[r2SCAN on r2SCAN+rVV10 geometries] polar o-phase (Pca21) ZrO2 (001) film with 4 layers of metal ions and vacuum on both sides, P along c, adsorption of 1 OH⁻ on the P+ surface and 1 H⁺ on the P− surface per 27 Å² (remark: not checked against measurements; rough, as the bare film leaves this phase): total-energy change per pair of compensating surface charges, relative to the bare film, with H2O consumed (negative if favored) = -0.774 eV
[one-shot HSE06 on r2SCAN+rVV10 orbitals and geometries] a free-standing (100) film of 8 cation layers cut from tetragonal (P42/nmc) Hf0.5Zr0.5O2, indexed on a 3.6 × 3.6 × 5.2 Å cell, Hf and Zr in alternate planes, with 2 × (O replaced by 2 F) on each face per 37 Å² cell (remark: not checked against measurements; it may have no barrier to the lower form; rough, as the bare film leaves this phase; only metastable): reaction energy relative to the bare film per O replaced by 2 F, consuming HF and releasing H2O (negative if favorable) = -1.889 eV
[LDA on r2SCAN+rVV10 geometries] polar o-phase (Pca21) HfO2 (011) film with 8 layers of metal ions and vacuum on both sides, P along c, adsorption of 1 OH⁻ on the P+ surface and 1 H⁺ on the P− surface per 37 Å² (remark: not checked against measurements; rough, as the bare film leaves this phase): total-energy change per pair of compensating surface charges, relative to the bare film, with H2O consumed (negative if favored) = -1.432 eV